We ran HSE06 on the nitrogen vacancy with an added hydrogen atom near the interface of SiO<sub>2</sub> deposited on the polar faces of GaN (1.3 Å into the GaN from interface 1, the Ga face, (0001), of GaN against SiO2) (remark: one site in one model; a metastable level; includes a wider rearrangement of the stack; its depth differs with its charge; this method missed its lab check) and found that its energy of the +2/+1 transition level relative to the valence-band edge of GaN is 2.70 eV and its energy of the +1/0 transition level relative to the valence-band edge of GaN is 1.34 eV.

We ran TASK on a Ga dangling bond (backed by three N) with added S near the interface of Si3N4 on the polar faces of GaN (0.6 Å into the GaN from interface 1, the Ga face, (0001), of GaN against Si3N4) (remark: one site in one model; a metastable level in HSE06; a lower structure may be missing; the passivant also bonds to other atoms; its rebonding leaves an atom further out short of a bond; the same calculation in HSE06 missed its lab check) and found that its energy of the +1/0 transition level relative to the valence-band edge of GaN is 1.36 eV.

We ran TASK on oxygen vacancy (V_O) in the vicinity of the Al<sub>2</sub>O<sub>3</sub>/GaN(0001) interface (1.1 Å into the amorphous Al2O3 from interface 1, the Ga face, (0001), of GaN against Al2O3) (remark: one site in one model; a metastable level in HSE06; includes a wider rearrangement of the stack; a lower structure may be missing; the same calculation in HSE06 missed its lab check) and found that its energy of the +2/+1 transition level relative to the valence-band edge of GaN is 1.96 eV.